First-principles data

When La₃MgY₂ (space group P4/mmm) is calculated with DFT-r2SCAN (remark: doubtful: it relaxed to a cell whose proportions differ from the given one's by over 8%), the lowest optical phonon at the zone centre (negative if imaginary) is 47.70 cm⁻¹.
We ran DFT-PBEsol on MoNbSi₅Ti (space group P4/mmm) and found that its lowest optical phonon at the zone centre (negative if imaginary) is -92.54 cm⁻¹.